First-principles data

When I41/amd Sn(110) on P4/mbm V3B2(100) is calculated with r2SCAN+rVV10, the separation work is 3.30 J/m2, the minimum distance across the interface d_min is 2.39 angstrom and the work function difference (film minus the substrate) is 0.945 eV.